Computed values

tetragonal scandium indium nitride (ScInN₂) [P4/mmm, no. 123], (110) surface, 4.5 Å film | PBE0 | computed min. direct gap 2.177 eV